Calculated properties

Crystal; Space group; Case; Method; Remark; Result
ordered In₀.₅Ga₀.₅Se; P4/mmm, tetragonal; -; GAM; -; density of states within about 0.4 eV of the Fermi level 0.468 states/eV per atom
NaLi7; Im-3m; -; WC; -; "density of states within about 0.4 eV of the Fermi level 0.454 states/eV per atom; highest zone-centre vibration of the computed cell 316.9 cm⁻¹; energy of mixing from Na and Li in the Im-3m structure 24.83 meV/atom"
HfIrCu₄; F4̄3m, cubic; -; BEEF-vdW; -; density of states within about 0.4 eV of the Fermi level 0.628 states/eV per atom
LaFeIn₅; P4/mmm, tetragonal; Mg atom occupying an In lattice site (MgIn) (12-fold site), site fraction 1/20; r²SCAN; not the ground state; "density of states within about 0.4 eV of the Fermi level 0.524 states/eV per atom; spin polarisation near the Fermi level -20.95 %; net spin moment of the cell 8.539 μB; largest spin moment on one atom 2.547 μB"
Sc6SnSe5; C2/m; neutral Se vacancy (site 1 of 3), 36-atom cell; BEEF-vdW; -; density of states within about 0.4 eV of the Fermi level 0.583 states/eV per atom
Ca₂RhPt₃Si₄; P4̄m2, tetragonal; -; r2SCAN+SOC; -; density of states within about 0.4 eV of the Fermi level 0.386 states/eV per atom
TaWS₂Se₂; P3m1, trigonal; -; TM; -; density of states within about 0.4 eV of the Fermi level 0.358 states/eV per atom
TaZn₃; P6₃/mmc, hexagonal; -; GGA-PBEsol; -; "density of states within about 0.4 eV of the Fermi level 0.361 states/eV per atom; shear modulus (Hill average) 77.98 GPa; Young's modulus (Hill average) 198.8 GPa; elastic constant C11 261.5 GPa; elastic constant C12 107.7 GPa; elastic constant C13 77.34 GPa"